Ca4Al6O13 (I-43m), Nb substituting for Al, 1 in 12 / HSE06 / calculated widest gap near the Fermi level: 3.835 eV / calculated gap between filled and empty levels: 1.733 eV
SiC (No. 136) / N12 / mean electron mass: 0.37 m_e; vs measured: SiC (alpha, wurtzite, P63mc): electron mass 0.6 m_e (300 K)
Ba2MgBi2 (Cmc21), (110) surface, 4.8 Å film / LDA / ionization energy: 2.90 eV
CaNi2In2 (C2/m), (010) surface, 8.0 Å film / r2SCAN / surface energy: 1.10 J/m2
YPdGa2 (Cmcm), (010) surface, 15.0 Å film / PBEsol / work function: 3.41 eV
WAlO4 (No. 65) / MS1 / density of states within about 0.4 eV of the Fermi level: 0.183 states/eV per atom
TiPd2Au4 (No. 12) / r2SCAN / density of states within about 0.4 eV of the Fermi level: 0.476 states/eV per atom
AlGa2Se3 (No. 2) / r2SCAN+D3(BJ) / mean distance from Al to its 4 nearest neighbours: 2.434 Å
Fe3ZnAl4 (No. 123), neutral C at an interstitial site, supercell of 32 atoms / BEEF-vdW (remark: doubtful) / density of states within about 0.4 eV of the Fermi level: 0.574 states/eV per atom / spin polarisation near the Fermi level: -12.14 % / net spin moment of the cell: 4.726 μB / largest spin moment on one atom: 1.416 μB
Zr5Rh4Cu (P4/mmm), (110) surface, 4.6 Å film / HISS / calculated band gap: 0.00 eV
YScPt (No. 157), Hf at the Y position, site fraction 1/9 / optB88-vdW / density of states within about 0.4 eV of the Fermi level: 0.966 states/eV per atom
CaMgY2Au4 (No. 166), Cd at the Ca position, site fraction 1/4 / PBEsol / density of states within about 0.4 eV of the Fermi level: 0.532 states/eV per atom